- Ba2BiV2O7(PO4) [P2_1/c]: DFT (r2SCAN) me*[001] 3.5 m0, electron effective mass along b 5.1 m0, me* (⊥ bc) 9.6 m0
- Li2C2N8·2H2O [P-1]: r²SCAN+rVV10 electron effective mass along a direction 2° from [100] 2.8 m0, electron effective mass at 13° from [011] 19 m0, electron effective mass at 12° from [01−1] 26 m0
- MgFeSi2O6 [C2/c]: r²SCAN+U effective mass of electrons at an angle of 7° to the normal of the ab plane 0.42 m0, electron effective mass along b 0.45 m0, electron effective mass along a direction 7° from [100] 0.48 m0
- KSn2VCl8 [P-1]: r²SCAN+U+rVV10 electron effective mass along b 2.9 m0, electron effective mass along a direction 6° from [100] 45 m0
- GeAsP [P1]: r²SCAN+rVV10 me* (7° from [001]) 0.18 m0, electron effective mass at 15° from [110] 0.24 m0, electron effective mass at 11° from [1−10] 0.38 m0
- C14H11LiO4 [P-1]: r²SCAN+rVV10 effective mass of conduction electrons along a direction inclined 32° to the reciprocal lattice vector a* 1.7 m0, electron effective mass at 17° from [1−1−1] 1.8 m0, electron effective mass at 16° from [01−1] 6.8 m0
- CaHf7O15 [P1]: DFT (r2SCAN) electron effective mass at 8° from [1−10] 6.3 m0, electron effective mass at 10° from [11−1] 17 m0, electron effective mass at 13° from [111] 23 m0
- Zn3Fe8GaO16 [Pm]: r²SCAN+U me*[100] 1.4 m0, electron effective mass along b 1.9 m0, me*[001] 40 m0
- CsLiPaSe3 [Cmcm]: r²SCAN+rVV10 me*[100] 3.7 m0, me*[001] 12 m0, electron effective mass along b 36 m0
- C8H20Ga2O2 [P-1]: r²SCAN+rVV10 effective mass of electrons at an angle of 10° to the normal of the ab plane 0.66 m0, effective mass of conduction electrons along a direction inclined 16° to the reciprocal lattice vector a* 0.72 m0, me* at 16° from b 1.0 m0
- CaPaTaS6 [P-31c]: r²SCAN+rVV10 ab-plane effective electron mass 5.9 m0, me*[001] 6.5 m0
- C8H8N2S2 [P2_1/c]: r²SCAN+rVV10 electron effective mass at 11° from [10−1] 2.0 m0, electron effective mass along b 8.5 m0, effective mass of conduction electrons along a direction inclined 26° to the reciprocal lattice vector a* 30 m0
- GdRuO4 [C2/c]: DFT (r2SCAN) electron effective mass along b 2.4 m0, effective mass of conduction electrons along a direction inclined 5° to the reciprocal lattice vector a* 3.2 m0, me* (5° from [001]) 6.1 m0
- Li2USnSe4 [P2/m]: DFT (r2SCAN) electron effective mass along b 2.7 m0, me* (2° from [001]) 2.8 m0, effective mass of conduction electrons along a direction inclined 2° to the reciprocal lattice vector a* 37 m0
- Tl3SeI [P6_3/mmc]: r²SCAN+rVV10 ab-plane effective electron mass 0.20 m0, me*[001] 0.30 m0
- Sr2In2O5 [C2/m]: DFT (r2SCAN) effective mass of conduction electrons along a direction inclined 7° to the reciprocal lattice vector a* 0.28 m0, electron effective mass along b 0.30 m0, me* (7° from [001]) 0.32 m0
- C12H10N2S2Sn [P-1]: r²SCAN+rVV10 electron effective mass along a direction 3° from [100] 2.3 m0, me* (22° from [001]) 10 m0, me* at 4° from the (010) plane normal 32 m0
- Mn2Cr3O12 [P2_1/c]: r²SCAN+U conduction-band effective mass normal to the (001) plane 12 m0
- CaHf2TeO8 [Cmmm]: DFT (r2SCAN) me*[100] 0.40 m0, electron effective mass along b 0.66 m0, me*[001] 10 m0
- KLiZnO2 [C2/m]: DFT (r2SCAN) electron effective mass along b 0.36 m0, me* (15° from [001]) 0.42 m0, effective mass of conduction electrons along a direction inclined 15° to the reciprocal lattice vector a* 0.47 m0
- hilgardite-type Eu2B5O9Cl: DFT (r2SCAN) electron effective mass along b 0.60 m0, me*[100] 0.60 m0, me*[001] 0.70 m0
- Na3AlSe3 [P2_1/c]: r²SCAN+rVV10 electron effective mass along b 0.25 m0, effective electron mass m*e (⊥ to that direction) 0.26 m0
- AuScOSe [P222_1]: DFT (r2SCAN) me*[100] 1.2 m0, me*[001] 1.2 m0, electron effective mass along b 25 m0
- Pr3EuAl4O12 [C2]: DFT (r2SCAN) electron effective mass along a direction 2° from [100] 5.0 m0, electron effective mass along b 16 m0
- Pb2TiGeO6 [P4mm]: DFT (r2SCAN) ab-plane effective electron mass 1.5 m0, me*[001] 1.4 m0
- BeInF5 [C2/c]: DFT (r2SCAN) electron effective mass at 5° from [101] 0.60 m0, electron effective mass at 6° from [10−1] 0.65 m0, electron effective mass along b 0.79 m0
- CsFe(SeO4)2 [P-3m1]: r²SCAN+U ab-plane effective electron mass 2.0 m0
- C7H5F2NO [P2_1]: r²SCAN+rVV10 me*[100] 2.0 m0, electron effective mass along b 6.2 m0, conduction-band effective mass normal to the (001) plane 11 m0
- RaSe2 [C2/c]: r²SCAN+rVV10 me*[100] 0.14 m0, electron effective mass along b 0.52 m0, conduction-band effective mass normal to the (001) plane 16 m0
- BaNiReO6 [C2]: r²SCAN+U electron effective mass at 8° from [101] 2.2 m0, electron effective mass along b 3.8 m0, electron effective mass at 4° from [10−1] 7.6 m0
- Fe2SiO4 [R-3]: r²SCAN+U ab-plane effective electron mass 4.0 m0
- RbZnP3O9 [R32]: DFT (r2SCAN) ab-plane effective electron mass 0.53 m0, me*[001] 0.54 m0